formula & symmetry & method & modulus of rigidity (G) [GPa] & elastic modulus [GPa] \\
\hline
Ba6Bi13Se26 & Pm & r²SCAN+rVV10 & 20 & 52 \\
Ru3Os & P6_3/mmc & DFT (r2SCAN) & 226 & 561 \\